triclinic silver manganese indium telluride AgMnInTe3 (P1) by DFT-PBEsol → unit-cell edge length a 4.475 Å, unit-cell parameter b 6.316 Å, c-axis length 7.727 Å, ρ 5.788 g/cm³, average distance from each atom to its closest neighbor 2.686 Å